Computed values

According to r²SCAN, a (102)-oriented surface of Cu2MgSi2 (space group I4/mmm, No. 139) has a vacuum work function of 4.3 eV.

At the r²SCAN level, a (001)-oriented surface of BeNiTa (space group P4/nmm, No. 129) shows a vacuum work function of 4.0 eV.

According to r²SCAN, a (001)-oriented surface of Cu4AcLa (space group C2/m, No. 12) has a vacuum work function of 3.0 eV.

At the r²SCAN level, a (0001)-oriented surface of Cu3LaAs2 (space group P-3m1, No. 164) shows a vacuum work function of 4.1 eV.